Calculated properties

1. a-SiO2 (4.1 OH/nm²), reaction O-H* + SiH3(NiPr2) → O-SiH2(NiPr2)* + H2 (first ligand exchange), 1.45 nm² cell: HSE06-D3(BJ)//r2SCAN+rVV10 with a ωB97M-V cluster correction (remark: r2SCAN+rVV10 missed its lab check on barriers; includes a rearrangement after desorption; one patch of a glass that a learned potential made) largest energy rise from any state to any later state along the reaction coordinate, including product desorption 1.74 eV
2. N diffusing outward at the Ru(10-10) surface, the most weakly bound atom of an adsorbed layer of 4.3 N atoms/nm² (3 per cell), with the others left on the surface, from its most stable site up to 2.15 Å deep to that on the surface: r2SCAN+rVV10 on rescaled rev-vdW-DF2 geometries (remark: not checked against measurements) zero-point-exclusive overall barrier height 0.05 eV